At the r²SCAN+rVV10//rev-vdW-DF2 level, *SiI3OH → *SiI3 + *OH on the Si-terminated (112) facet of tetragonal-phase WSi2 (remark: the same calculation in rev-vdW-DF2 missed its lab check; a lower path, on which other bonds change too, may exist; only an estimate, as no saddle converged; further bonds break past the saddle) shows an activation barrier from the adsorbed reactant of 0.46 eV and an energy of the transition state relative to the gas-phase reactant of -0.44 eV.

According to transition-state theory on RPBE//r²SCAN+rVV10, the reaction O-MoCl2(OH)2* + H2O → O-MoCl(OH)3* + HCl (co-reactant's ligand exchange; following O-H* + MoCl5 → O-MoCl4* + HCl and then O-MoCl4* + H2O → O-MoCl3(OH)* + HCl and then O-MoCl3(OH)* + H2O → O-MoCl2(OH)2* + HCl; the grafted Mo is bonded to one O of the surface) on α-cristobalite SiO2(101) with 4.9 single silanols per nm² (1.63 nm² cell) (remark: r2SCAN+rVV10 missed its lab check on barriers; a lower path may exist; other bonds change too; the products lie above the transition state) has a log10 of the rate of crossing the barrier in s⁻¹ (from the gas at 1 Torr, per free site, 100 °C) of -2.7, a log10 of the rate of crossing the barrier in s⁻¹ (from the gas at 1 Torr, per free site, 200 °C) of -1.8, a log10 of the rate of crossing the barrier in s⁻¹ (from the gas at 1 Torr, per free site, 300 °C) of -1.3, a log10 of the rate of crossing the barrier in s⁻¹ (from the gas at 1 Torr, per free site, 400 °C) of -0.9 and a log10 of the rate constant of crossing the barrier in s⁻¹ (from the adsorbed state, 100 °C) of 6.5.

According to r2SCAN, an O atom (bonded to 1 In, 2 Ga and 1 Zn; 2.63 Å from the defect) at interstitial H (charge -1; as H on metal; nearest metals Zn at 1.7 Å, Ga at 1.8 Å, In at 2.6 Å, Ga at 3.2 Å and Zn at 3.2 Å) in amorphous mixed oxide of indium, gallium and zinc in the atomic proportions 3:1:2 (remark: such values missed their lab check; a learned potential made the glass; usually not the lowest form at this charge; the sign means little, as η is near 1) has a quadrupole coupling C_Q of ¹⁷O of 3.10 MHz and a field-gradient asymmetry η of 0.96.

At the rev-vdW-DF2 level, CH2CHC(ad) → CHCHC(ad) + H(ad) on β-Mo2N(001) (Mo/N-terminated) shows a C-H distance in the transition state (breaking bond) of 1.53 Å, a magnitude of the transition state's imaginary frequency (rigid slab) of 1106 cm-1, a net Bader charge on the adsorbate in the transition state of -1.30 e and a zero-point correction to the forward barrier of -0.17 eV.

According to r²SCAN+rVV10//rev-vdW-DF2, CH3Cl adsorbed on Si-terminated IrSi(011) (axes b < a < c) (remark: the same calculation in rev-vdW-DF2 missed its lab check on binding energies) has a harmonic free energy of adsorption at 10 Pa (200 °C) of 0.47 eV, a harmonic free energy of adsorption at 10 Pa (300 °C) of 0.68 eV and a harmonic free energy of adsorption at 10 Pa (400 °C) of 0.88 eV.

At the ωB97M(2)//PBE0-D3(BJ) level, the gas-phase reaction Sb(NEtMe)3 + NH3 → Sb(NH2)(NEtMe)2 + HNEtMe (remark: not checked against measurements) shows a reaction enthalpy at 298 K of 5.7 kJ/mol.

According to scalar-relativistic MP2, a neutral Zn atom interacting with a neutral Ga atom in vacuum (energies in the center-of-mass system, collision at zero impact parameter, lowest state found) (remark: not checked against measurements) has a distance of closest approach (at 1 eV) of 1.982 Å, a distance of closest approach (at 3 eV) of 1.782 Å, a distance of closest approach (at 10 eV) of 1.516 Å, a distance of closest approach (at 30 eV) of 1.256 Å, a distance of closest approach (at 100 eV) of 1.002 Å and a distance of closest approach (at 300 eV) of 0.788 Å.

At the r²SCAN+rVV10 level, the reaction [C5H7N2]* + Mo(CO)6 → [C5H7N2]Mo(CO)5* + CO at a full inhibitor layer of 1,3-dimethylimidazol-2-ylidene (bound by IMe → C5H7N2* + ½ H2; 3.4 per nm²) on bare W(110) (1.48 nm² cell) (remark: not checked against measurements; from a constrained structure, not a true saddle) shows a transition-state energy (relative to the separated reactants) of 3.02 eV and an activation barrier (from the adsorbed state) of 3.57 eV.

According to scalar-relativistic LDA, a neutral P atom interacting with a neutral Ti atom in vacuum (energies in the center-of-mass system, collision at zero impact parameter, lowest state found) (remark: not checked against measurements) has a distance of closest approach (at 1 eV) of 1.561 Å, a distance of closest approach (at 3 eV) of 1.506 Å, a distance of closest approach (at 10 eV) of 1.367 Å, a distance of closest approach (at 30 eV) of 1.159 Å, a distance of closest approach (at 100 eV) of 0.919 Å and a distance of closest approach (at 300 eV) of 0.684 Å.

According to r²SCAN ΔSCF on r²SCAN+rVV10 geometries, an Al atom (bonded to H and 2 C, and to O of the surface) of intact adsorbed AlHMe2 on surface-hydroxylated (0001) α-Al2O3 (areal density of bridging OH = 15.3 nm⁻²) (adsorbed at a surface density of 0.73 × 10¹⁴ per cm²) (remark: not checked against measurements) has a core-level Al 2p3/2 binding-energy shift (relative to Al bonded to H and 2 C in gaseous AlHMe2) of -2.72 eV, an initial-state part of the Al 2p3/2 shift (relative to Al bonded to H and 2 C in gaseous AlHMe2) of -1.45 eV and a final-state (screening) part of the Al 2p3/2 shift (relative to Al bonded to H and 2 C in gaseous AlHMe2) of -1.27 eV.

At the LDA level, Al,Y-codoped polar orthorhombic (Pca2_1) Hf0.5Zr0.5O2 with Al on 6.25% and Y on 6.25% of the cation sites and compensating vacancies on 3.12% of the O sites (cell and ions relaxed to zero stress, single Hf14Zr14Al2Y2O62 SQS cell, single-domain state, 1 along the long axis, 3 along P measured from the fluorite phase) (remark: not checked against measurements) shows a piezoelectric constant e33 of -2.27 C/m², a piezoelectric constant e31 of -0.11 C/m², a piezoelectric constant e32 of -1.59 C/m², a piezoelectric constant e15 of -0.35 C/m² and a piezoelectric constant e24 of 1.26 C/m².

According to r2SCAN, an O atom (bonded to 1 In, 1 Ga and 1 Zn; 2.79 Å from the defect) at an O vacancy holding one H (charge -1; as H on metal; the missing O was bonded to 2 In and 1 Ga; nearest metals Ga at 1.5 Å, In at 1.7 Å, In at 2.3 Å, Ga at 3.8 Å and In at 3.9 Å) in amorphous In-Ga-Zn oxide (In:Ga:Zn = 2:1:1) (remark: such values missed their lab check; a learned potential made the glass; metals trap two of the electrons, and in HSE06 such forms are almost never as stable as charge +1) has a quadrupole coupling C_Q of ¹⁷O of 4.86 MHz and a field-gradient asymmetry η of 0.50.

According to r2SCAN, the Σ3 (111)[1-10] symmetric tilt grain boundary in bcc Ta (remark: a lower structure may exist; may depend on the cell's size) has a shortest Ta-Ta distance of 2.60 Å.

At the one-shot HSE06 on r²SCAN+rVV10 orbitals and geometries level, a free-standing (111) slab of polar orthorhombic (Pca21) HfO2 with 8 cation layers (polar axis ∥ c, surface O-to-F exchange (2 F per O) at a coverage of 4 exchanged O per 45 Å² on each face) (remark: not checked against measurements; the k-mesh can miss a band edge) shows an electron affinity (from the bulk band edge, polarization's positive face) of 2.33 eV and an electron affinity (from the bulk band edge, polarization's negative face) of 4.69 eV.

At the HSE06 level, a Ca(C) center in diamond (C) (in the q = -2 charge state) (remark: from a small supercell, whose images affect the defect strongly) shows an on-site force constant of Ca (in any direction) of 29.7 eV/Å².

At the ωB97M-V//ωB97X-D3(BJ) level, the gas-phase dissociative ionization e⁻ + Co(MeCp)(CO)2 → Co(CO)2 + MeCp⁺ + 2 e⁻ (remark: not checked against measurements; a ground state's spin is unsure) shows a thermochemical threshold energy at 0 K of 11.31 eV.

According to LAK on r²SCAN geometries, an In atom (with a share of the trapped electrons; neighbours O at 2.11, 2.12 and 2.18 Å; nearest metal In at 2.67 Å; 2.66 Å from the defect) at interstitial H (charge -1; as a hydroxyl; nearest metals Ga at 2.6 Å, In at 2.7 Å, In at 2.7 Å, In at 2.9 Å and Zn at 3.0 Å) in low-density a-InGaZnO4 model with ρ = 5.24 g·cm⁻³ (remark: such values missed their lab check, which had only other elements; a learned potential made the glass; metals trap two of the electrons, and in HSE06 such forms are almost never as stable as charge +1; includes a lasting rearrangement of the glass) has a quadrupole coupling C_Q of ¹¹⁵In of -384 MHz and a field-gradient asymmetry η of 0.60.

According to BEEF-vdW on rev-vdW-DF2 geometries, an ordered monolayer of the amine C4H11N (R-NH2 → RNH2*, R = butyl) on bare monoclinic WO3(001) (1.84 molecules per nm², 1 per cell) (remark: not checked against measurements) has a reaction energy per molecule (from the uncoated surface and the gas, negative if favourable) of -1.29 eV.

According to r²SCAN-D4//ωB97X-D3(BJ), dissociative electron ionisation of an isolated Fe(CO)4(PH3) molecule into Fe(CO)4⁺, neutral PH3 and 2 outgoing electrons (remark: not checked against measurements; the double hybrid and the other functionals disagree; a ground state's spin is unsure) has a thermochemical threshold energy at 0 K of 9.28 eV.

At the r²SCAN-D4//ωB97X-D3(BJ) level, the gas-phase dissociation ZnMe(O2CH) → Zn(O2CH) + CH3 (remark: not checked against measurements) shows a bond dissociation energy at 0 K of 2.91 eV.

At the PBE0-D3(BJ) level, gaseous Al(iPr-fmd)3 (iPr-fmd: N,N'-diisopropylformamidinato) shows a dipole moment of 0.07 D, a HOMO energy of -5.50 eV, a calculated HOMO-LUMO gap of 5.30 eV, a zero-point energy of 1714.1 kJ/mol, a standard entropy at 298 K of 864 J/(mol K) and a harmonic wavenumber of the strongest infrared band of 1666 cm-1.

According to CCSD(T)//ωB97X-D3(BJ), gaseous VOF3 (name: trifluorooxovanadium) (remark: not checked against measurements) has a vertical ionization energy of 14.29 eV and an adiabatic ionization energy of 13.33 eV.

At the ωB97M-V//r²SCAN+rVV10 level, the etch reaction ZnCl2(s) + 2 PMe3(g) → ZnCl2(PMe3)2(g) of ZnCl2 in its bulk form (space group Pna21) (remark: only r2SCAN+rVV10 has a lab check's verdict) shows an overall reaction energy per atom removed of -0.44 eV.

According to transition-state theory on ωB97M-V//r²SCAN+rVV10, the reaction C6H4N3* + H2 → benzotriazole + H* at a full inhibitor layer of benzotriazole (bound by benzotriazole + NH2* → C6H4N3* + NH3; 3.4 per nm²) on amorphous Si3N4 with 4.3 NH2 and 4.3 NH per nm² (1.16 nm² cell, gas at 10 Pa) (remark: r2SCAN+rVV10 missed its lab check on layers' densities and losses; its edge-sharing tetrahedra may be unusually reactive; one patch of a glass that a learned potential made; the slab has a lower form) has a Arrhenius activation energy of the reaction from the adsorbed state (250 °C) of 2.59 eV, a log10 of the rate constant of the reaction from the adsorbed state in s⁻¹ (250 °C) of -14.8, a log10 of the reverse rate constant in s⁻¹ (250 °C) of -8.9, a Arrhenius activation energy of desorption of the gaseous product (250 °C) of 1.11 eV, a log10 of the rate constant of desorption of the gaseous product in s⁻¹ (250 °C) of 7.0 and a log10 of the reaction probability per collision (250 °C) of -27.0.